Computed values

| crystal | symmetry | theory | formation energy per atom [eV atom⁻¹] |
|---|---|---|---|
| Os<sub>4</sub>NdSb<sub>12</sub> | #204 | r2SCAN | -0.22 |